Within rev-vdW-DF2//r²SCAN+rVV10, the reaction AsH3(g) + Cl* → AsH2* + HCl(g) (exchange with a surface group; the two bonds swap partners) at a surface Si atom on chlorine-passivated silicon (111) surface (1.15 nm² cell) (remark: not checked against measurements) is found to have a pre-reaction adsorption energy (negative = energetically favorable) of -0.15 eV, an energy of reaction ΔE_r (reactants and products both separated) of 0.33 eV, a ΔE (separated reactants → adsorbed products, before desorption) of 0.16 eV and a desorption energy of the gas-phase product of 0.17 eV.